Cr (Im-3m) by DFT (r2SCAN) -> density of states within about 0.2 eV of the Fermi level 0.615 states/eV per atom, mean Fermi velocity 5.657 10⁵ m/s
TiMn4Al (F-43m) by DFT-PBEsol -> density of states within about 0.2 eV of the Fermi level 1.280 states/eV per atom
Hf2OsIn (P4/mmm) by DFT (LDA) -> volume 18.6 Å³/atom
Ti3MoRu2 (P4/mmm) by GAM -> lowest optical phonon at the zone centre (negative if imaginary) 123.6 cm⁻¹
Pt2NiAl3 (P-4m2), at 16 GPa by WC -> theoretical band gap 0.00 eV
Ag2PdO2 (Immm), -1% biaxial strain in the (010) plane by PET-MAD-S 1.6 (machine-learned potential) -> energy relative to the unstrained cell 1.221 meV/atom, mean in-plane stress, positive in tension -1.437 GPa
Sc3Y2Al2N7 (R3m) by vdW-DF2 (remark: doubtful: it includes the strain energy of another functional's geometry) -> formation energy -1.59 eV/atom
pyrochlore Y2V2O7 by DFT (r2SCAN) -> spin polarisation near the Fermi level 100 %, largest spin moment on one atom 1.059 μB
Ba3In2O6 (I4/mmm), +0.75% uniaxial strain along [100] by DFT (r2SCAN) -> hole mass (harmonic mean over directions) 0.926 m_e, energy relative to the unstrained cell 0.173 meV/atom, uniaxial stress, positive in tension 0.501 GPa
CH4N2Se (P4/nmm), at 1 GPa by SOGGA11 -> electron effective mass 1.05 m_e
Ni7Mg (Fm-3m) by PBEsol+SOC -> magnetic moment 0.37 μB/atom
TaSiGe (P3112) by PET-OMat-S (machine-learned potential) -> formation energy -0.32 eV/atom
titanium disulfide, 2D form by DFT (r2SCAN) -> ionization potential 6.10 eV
Zn4Cd6SeSTe8 (P1), +0.5% biaxial strain in the (001) plane by DFT-PBEsol -> volume 30.1 Å³/atom
WSSe (P3m1), +0.75% biaxial strain in the (0001) plane by HSE06+D3 -> lattice constant a 3.228 Å, lattice constant c 19.27 Å, density 8.445 g/cm³, mean distance to the nearest neighbour 2.452 Å, shortest distance from S to its first shell of neighbours 2.403 Å, longest distance from S to its first shell of neighbours 2.410 Å
vacancy-ordered double perovskite Rb2PtCl6 (Fm-3m), +1% biaxial strain in the (001) plane, other dimensions held by MS-PBEl -> theoretical smallest direct gap 2.234 eV